First-principles data

With RPBE, we obtain for Ag at the Σ3 (112)[1-10] symmetric tilt grain boundary in fcc Rh (one solute atom per 0.71 nm²) (remark: the same calculation in r2SCAN missed its lab check) an impurity segregation energy from substitutional solution in bulk rhodium, energetically most favourable site (negative if bound) of -0.36 eV.